Crystal	Symmetry	System	Theory	Remark	ΔE_f [eV]
zinc-blende ZnPo	-	neutral Po(Zn), 32-atom cell, Po-rich	BEEF-vdW	doubtful: it includes the strain energy of another functional's geometry	1.98
MoSeTe	P-3m1	neutral Te vacancy (site 2 of 2), 36-atom cell, from the pure elements	DFT (LDA)	doubtful: it includes the strain energy of another functional's geometry	2.52
scandium zinc oxide Sc3ZnO	#176	neutral V(O), 30-atom cell, from the pure elements	DFT-PBEsol	-	6.21
Zn3Cd3S4Se2	#115	neutral V(Se), 24-atom cell, from the pure elements	SOGGA11	doubtful: it includes the strain energy of another functional's geometry	1.69
Cd2OS	#36	neutral V(O), 32-atom cell, from the pure elements	DFT (r2SCAN)	-	2.81
VWMoRu intermetallic	#216	neutral Mo(W), 32-atom cell, from the pure elements	mBEEF	doubtful: it includes the strain energy of another functional's geometry	0.10
Ba2CaPt7B2	C2/m	neutral Ca-on-Pt antisite (13-fold site), 36-atom cell, from the pure elements	DFT (r2SCAN)	-	1.92
ordered PbS0.2Se0.6Te0.2	#8	neutral V(Se) (site 2 of 3), 30-atom cell, from the pure elements	DFT (r2SCAN)	doubtful	2.41
ScCu2Zn10 intermetallic	#2	neutral V(Cu), 26-atom cell, from the pure elements	DFT (r2SCAN)	-	1.00
AlBaBO3F2	#176	neutral V(B), 48-atom cell, from the pure elements	MACE-MPA-0 (machine-learned potential)	-	9.61
TaNi3 intermetallic	#223	neutral V(Ni), 32-atom cell, Ni-rich	hybrid DFT (HSE06)	doubtful: it includes the strain energy of another functional's geometry	1.43
ordered PtNi3Ge1.5Si2.5	#6	neutral B(i), 32-atom cell, from the pure elements	PET-OMat-S (machine-learned potential)	doubtful	1.60
Hf2FePtSb2	I-42d	neutral Pt-on-Sb antisite, 24-atom cell, from the pure elements	SevenNet-l3i5 (machine-learned potential)	-	0.46
VSiC2	#156	neutral Vac(C) (site 1 of 6), 48-atom cell, from the pure elements	DFT (r2SCAN)	-	1.42
zirconium nitride Zr3N2	#167	neutral V(Zr), 30-atom cell, N-rich	DFT-PBEsol	-	1.73
ScNi8Au3	R3m	neutral Sc-on-Au antisite (next to 3 Au, 12 Ni and 1 Sc), 36-atom cell, from the pure elements	vdW-DF-cx	doubtful: it includes the strain energy of another functional's geometry	-2.48
TaNb2	Cmmm	neutral Ta-on-Nb antisite (next to 4 Nb and 4 Ta), 24-atom cell, Ta-rich	PET-OMAD-S (machine-learned potential)	-	-0.02
SrYGa intermetallic	#129	neutral V(Y), 24-atom cell, from the pure elements	hybrid DFT (HSE06)	doubtful: it includes the strain energy of another functional's geometry	2.66
strontium magnesium indium germanide SrMg2InGe	#107	neutral Mg(In), 25-atom cell, from the pure elements	DFT-PBEsol	-	0.64
RuSbP	Pmn21	neutral Sb vacancy, 24-atom cell, from the pure elements	BEEF-vdW	-	1.90
PtSeTe	#164	neutral Te(Se) (site 1 of 2), 36-atom cell, from the pure elements	HSE06+D3(BJ)	doubtful: it includes the strain energy of another functional's geometry	-0.19
Ga4As3Sb	I-42m	neutral Ga-on-As antisite (site 1 of 2), 40-atom cell, from the pure elements	DFT-PBEsol	-	1.74
zinc-blende indium(III) phosphide	-	neutral V(P), 32-atom cell, In-rich	SevenNet-l3i5 (machine-learned potential)	-	1.72
tungsten gallium silicide W2GaSi3	#99	neutral V(Si) (next to 4 Ga, 1 Si and 5 W), 24-atom cell, from the pure elements	DFT (r2SCAN)	-	2.82
Pd3Ag2Al intermetallic	#12	neutral V(Ag) (site 2 of 3), 36-atom cell, from the pure elements	DFT (LDA)	doubtful: it includes the strain energy of another functional's geometry	1.31
ZnMgGe3O8	#8	neutral V(Ge) (site 1 of 2), 26-atom cell, from the pure elements	hybrid DFT (HSE06)	doubtful: it includes the strain energy of another functional's geometry	11.01
ordered InTe0.5Se0.375S0.125	#156	neutral S(i), 48-atom cell, from the pure elements	PET-OMAD-S+D3(BJ) (machine-learned potential)	-	-0.22
calcium fluoride	#189	neutral V(F) (4-fold site), 54-atom cell, Ca-rich	DFT (r2SCAN)	-	0.79
Ga2AlB2As5	R3m	neutral As vacancy (next to 4 B), 30-atom cell, from the pure elements	DFT (r2SCAN)	-	4.14
tantalum niobium molybdenum sulfide TaNb2MoS8	#25	neutral V(S) (site 3 of 4), 24-atom cell, from the pure elements	r²SCAN+D3(BJ)	-	3.36
ScIrNiIn intermetallic	#216	neutral Ni(Sc), 32-atom cell, from the pure elements	DFT (r2SCAN)	-	2.44
AsP	#156	neutral O(i), 36-atom cell, As-rich	r²SCAN+D3(BJ)	-	-0.19